[PBEsol] YIrZn in P31m, Cd substituting for Zn, 1 in 9: density of states within about 0.4 eV of the Fermi level = 0.466 states/eV per atom
[HSE06] La₅Ga₂Sn in I4/mcm, neutral vacancy on the La sublattice (V_La) (14-fold site), 32-site supercell: density of states within about 0.4 eV of the Fermi level = 0.787 states/eV per atom
[vdW-DF-C09] FeCoPdNi (110) surface in P4mm, film 3.6 angstroms in thickness: net moment = 1.49 μB per atom
[OFR2] Ni₂AgCuIn₈ in P422, Au atom occupying a Ni lattice site (Au_Ni) (site 2 of 2), 1/4 substitution (remark: doubtful: it includes the strain energy of another functional's geometry): substitution energy = -0.08 eV
[HISS] rock-salt GaN: calculated widest gap near the Fermi level = 2.472 eV, calculated gap between filled and empty levels = 2.472 eV [expt.: GaN (P63mc): band gap 3.36 eV (bulk)]
[PBEsol] Rh4PdGa5 in P4/mmm, (110) surface, 8.4 Å film: mean distance to the nearest neighbour = 2.547 Å, distance between the film's outermost nuclei = 6.593 Å, shortest distance between two atoms = 2.482 Å
[optB86b-vdW] VPdTe4 in Cm, sheet, 1 layer: net moment = 0.14 μB per atom
[r2SCAN+D3(BJ)-ATM] TiMoSi (001) surface in Pnma, film 12.0 angstroms in thickness (remark: doubtful: it includes the strain energy of another functional's geometry): surface energy = 2.81 J/m²